otherwise clean GaAs(001)-c(4×4)β, reaction Cl* → Cl(g) (desorption of a radical) at a surface As atom, a neighbouring As bears nothing, the dimer is the middle one of its block, 1.28 nm² cell by r2SCAN+rVV10 (remark: the surface rearranged as it relaxed) => length of the As-Cl bond before it breaks 2.23 Å
solid Nb(C8H9S)5 (C8H9S has SMILES Cc1cccc(C)c1[S-]), P-1 molecular crystal with 2 formula units in the primitive unit cell by r2SCAN-D4//rev-vdW-DF2 (remark: the same calculation in rev-vdW-DF2 missed its lab check on differences between like compounds) => sublimation energy excluding zero-point and thermal contributions 200.3 kJ mol⁻¹, sublimation enthalpy at 298 K from the static energy with a −2RT correction 195.3 kJ mol⁻¹, dispersion component (D4) of the static energy of sublimation 150.5 kJ mol⁻¹
phosphosilicate glass with one P to eight Si (modelled as Si32P4O74), reaction P-O + H2 → P-H + H-O of one molecule with one P-O bond, at one 1.57 Å bond picked as typical, with the attacked P bonded to 4 O, and the leaving O to 1 P and 1 Si at an angle of 153° to the bond by rev-vdW-DF2 on r2SCAN+rVV10 geometries (remark: not checked against measurements; the glass is a bond-switching model) => insertion energy of the intact molecule from the gas phase to a site beside the bond in the empty glass -0.14 eV
ZrOsGe (P-62m), r2SCAN structure by HSE06 => Fermi velocity averaged over the Fermi surface 6.21 ×10⁵ m/s
AbbA BcA stacking configuration of the parallel HfS2-on-GaS bilayer, anion positions in capital letters, lowest plane first, strained to remove the lattice mismatch by optB86b-vdW (remark: not checked against measurements) => theoretical bandgap energy 0.97 eV
zero-bias MIM junction of FE Hf0.5Zr0.5O2(001) (Pca2_1) with Mo(110) on both sides, 8 cation planes thick, ordered alloy, bcc Mo strained to fit the film, abrupt single-domain model, polarization counted from cubic fluorite, with 1/2 O added and 1/2 H added for each outermost cation at its top interface, polarized toward the top interface by r2SCAN+rVV10 (remark: not checked against measurements) => n-type Schottky barrier shift at the top interface with respect to the stoichiometric case 0.07 eV
Se-substitutional H in freestanding ML 2H-WSe2 by r2SCAN+rVV10 (remark: such values missed their lab check) => (0/+) level relative to the valence band maximum 0.38 eV, (0/+) level's depth below the conduction band minimum 1.32 eV, (+1/0) charge transition level relative to the vacuum level -4.96 eV, (-/0) level relative to the valence band maximum 1.38 eV, (-/0) level's depth below the conduction band minimum 0.32 eV, (0/-1) charge transition level relative to the vacuum level -3.96 eV
substitutional P at the Al site of the Σ5 (310)[001] symmetric tilt grain boundary in CsCl-type NiAl, Al-site substitution, d = 0.3 Å from the GB plane, GB area per solute 0.78 nm² by r²SCAN (remark: not checked against measurements; the solute relaxes over 1 Å off that site) => solute segregation energy, referenced to a substitutional site in bulk NiAl (negative values favour segregation) -0.29 eV